Computed values

TaV5 (P2/m)
functional: DFT-PBEsol
electronic DOS in a window of about ±0.4 eV centered on the Fermi energy: 1.567 states/eV per atom

MgScNi4 (F-43m), neutral Ni vacancy, 24-atom cell
functional: optB86b-vdW
electronic DOS in a window of about ±0.4 eV centered on the Fermi energy: 0.881 states/eV per atom

NbPtSi (Pnma, #62), substitutional Ta impurity at the Nb site (TaNb), 1 of 8 replaced
functional: DFT-PBEsol
electronic DOS in a window of about ±0.4 eV centered on the Fermi energy: 0.569 states/eV per atom

Ti6Rh7Al16 (Fm-3m), Mn substituting for Ti, 1 in 6
functional: DFT-PBEsol
electronic DOS in a window of about ±0.4 eV centered on the Fermi energy: 0.446 states/eV per atom

Y3Pd2Sn3 (P31m, #157), substitutional Pt impurity at the Pd site (PtPd), 1 of 6 replaced
functional: DFT (LDA)
electronic DOS in a window of about ±0.4 eV centered on the Fermi energy: 0.509 states/eV per atom

MoPd12 (Im-3)
functional: DFT-PBEsol
electronic DOS in a window of about ±0.4 eV centered on the Fermi energy: 1.170 states/eV per atom
polycrystalline shear modulus in the Voigt-Reuss-Hill approximation: 56.98 GPa
Young's modulus (Voigt–Reuss–Hill average): 155.5 GPa
C11: 284.3 GPa
C12: 144.5 GPa
C44: 49.68 GPa

TaZn3 (P63/mmc, #194), substitutional Nb impurity at the Ta site (NbTa) (site 2 of 2), 1 of 12 replaced
functional: WC
electronic DOS in a window of about ±0.4 eV centered on the Fermi energy: 0.353 states/eV per atom

IrRh2Zn (I4/mmm, #139), substitutional Ni impurity at the Ir site (NiIr), 1 of 8 replaced
functional: DFT-PBEsol
electronic DOS in a window of about ±0.4 eV centered on the Fermi energy: 0.860 states/eV per atom

Pd2BiTe3 (P-3m1), P substituting for Te, 1 in 18
functional: optB88-vdW
electronic DOS in a window of about ±0.4 eV centered on the Fermi energy: 0.474 states/eV per atom

PdSeS (P213)
functional: DFT-r2SCAN
electronic DOS in a window of about ±0.4 eV centered on the Fermi energy: 0.577 states/eV per atom

NbWMoS6 (P3m1, #156), substitutional Se impurity at the S site (SeS) (site 1 of 6), 1 of 24 replaced
functional: mBEEF
electronic DOS in a window of about ±0.4 eV centered on the Fermi energy: 0.249 states/eV per atom

CaMg2Rh (Pnma, #62), neutral Mg on the Ca site (MgCa), 32 atoms/cell
functional: DFT-HSE06
electronic DOS in a window of about ±0.4 eV centered on the Fermi energy: 0.394 states/eV per atom

Ta6GaSb (Pm-3, #200), substitutional Sc impurity at the Ta site (ScTa), 1 of 24 replaced
functional: DFT-r2SCAN
electronic DOS in a window of about ±0.4 eV centered on the Fermi energy: 0.900 states/eV per atom

Sr4Sb3 (I-43d), neutral Sb vacancy, 28-atom cell
functional: LAK
electronic DOS in a window of about ±0.4 eV centered on the Fermi energy: 0.431 states/eV per atom

Ti3Al3Si2C4 (P-3m1, #164), neutral Ti on the Al site (TiAl) (6-fold site), 48 atoms/cell
functional: DFT-r2SCAN
electronic DOS in a window of about ±0.4 eV centered on the Fermi energy: 0.206 states/eV per atom

SrCu3O4 (Cmmm), Sb substituting for Cu (site 1 of 2), 1 in 12
functional: DFT-r2SCAN
electronic DOS in a window of about ±0.4 eV centered on the Fermi energy: 0.183 states/eV per atom
spin polarisation in the vicinity of the Fermi level: -45.28 %
net spin magnetisation per cell: 4.258 Bohr magnetons
maximum local spin moment: 0.528 Bohr magnetons

TiTaNb (P3m1), neutral Ta-on-Nb antisite, 27-atom cell
functional: BEEF-vdW
electronic DOS in a window of about ±0.4 eV centered on the Fermi energy: 1.478 states/eV per atom

MgPt5P (P4/mmm, #123), substitutional Pb impurity at the Mg site (PbMg), 1 of 4 replaced
functional: DFT (LDA)
electronic DOS in a window of about ±0.4 eV centered on the Fermi energy: 0.330 states/eV per atom

WFeIr6 (P4/mmm), neutral Ir-on-Fe antisite, 32-atom cell
functional: DFT-r2SCAN
electronic DOS in a window of about ±0.4 eV centered on the Fermi energy: 0.613 states/eV per atom
spin polarisation in the vicinity of the Fermi level: -1.27 %
net spin magnetisation per cell: 3.381 Bohr magnetons
maximum local spin moment: 3.463 Bohr magnetons

MgSc6Cu5 (Cmmm, #65)
functional: DFT-PBEsol
electronic DOS in a window of about ±0.4 eV centered on the Fermi energy: 0.885 states/eV per atom
polycrystalline shear modulus in the Voigt-Reuss-Hill approximation: 36.18 GPa
Young's modulus (Voigt–Reuss–Hill average): 95.28 GPa
Poisson's ratio (Voigt–Reuss–Hill average): 0.317
v_L (polycrystal): 5.256 km/s
shear sound speed (polycrystalline): 2.723 km/s

PdGa4Al (I4/mcm, #140)
functional: HSE12
remark: doubtful
electronic DOS in a window of about ±0.4 eV centered on the Fermi energy: 0.196 states/eV per atom

Sn3Ge3Si10 (Cm, #8), neutral Sn interstitial (Sn_{i}), 32 atoms/cell
functional: DFT-PBEsol
electronic DOS in a window of about ±0.4 eV centered on the Fermi energy: 0.145 states/eV per atom

Y2GaSnGe (P21/m, #11)
functional: DFT (LDA)
electronic DOS in a window of about ±0.4 eV centered on the Fermi energy: 0.532 states/eV per atom

Ti4Zn (I4/mmm, #139), substitutional Ta impurity at the Ti site (TaTi) (next to 12 Ti), 1 of 20 replaced
functional: DFT-r2SCAN
electronic DOS in a window of about ±0.4 eV centered on the Fermi energy: 1.138 states/eV per atom

TiIrCo6 (P4/mmm, #123), neutral Co vacancy (VCo) (next to 8 Co and 4 Ti), 32 atoms/cell
functional: DFT-PBEsol
electronic DOS in a window of about ±0.4 eV centered on the Fermi energy: 1.437 states/eV per atom
spin polarisation in the vicinity of the Fermi level: 1.69 %
net spin magnetisation per cell: 8.898 Bohr magnetons
maximum local spin moment: 0.940 Bohr magnetons

Ba2Mg6Si2Ge (Amm2)
functional: DFT-r2SCAN
electronic DOS in a window of about ±0.4 eV centered on the Fermi energy: 0.354 states/eV per atom
E_mix (ref. Ba2Mg6Ge3 and Ba2Mg6Si3, both P-62m): -0.060 meV per atom

CaMgCu (P4/nmm), neutral Ca vacancy, 48-atom cell
functional: DFT-PBEsol
electronic DOS in a window of about ±0.4 eV centered on the Fermi energy: 0.577 states/eV per atom

Ca2Pt4AgGa3 (P-4m2, #115), substitutional Zn impurity at the Ga site (ZnGa) (5-fold site), 1 of 12 replaced
functional: DFT-PBEsol
electronic DOS in a window of about ±0.4 eV centered on the Fermi energy: 0.362 states/eV per atom

RbIn4 (I4/mmm, #139)
functional: DFT-PBEsol
electronic DOS in a window of about ±0.4 eV centered on the Fermi energy: 0.352 states/eV per atom

EuAl2Ge2 (P-3m1, #164)
functional: DFT-PBEsol
electronic DOS in a window of about ±0.4 eV centered on the Fermi energy: 1.442 states/eV per atom
spin polarisation in the vicinity of the Fermi level: 90.06 %
maximum local spin moment: 6.513 Bohr magnetons

theta-Al2Cu (I4/mcm, #140), neutral Al vacancy (VAl), 24 atoms/cell
functional: DFT-PBEsol
electronic DOS in a window of about ±0.4 eV centered on the Fermi energy: 0.373 states/eV per atom

NbPdSi (Pnma), Ni substituting for Pd, 1 in 8
functional: r2SCAN+rVV10
electronic DOS in a window of about ±0.4 eV centered on the Fermi energy: 0.532 states/eV per atom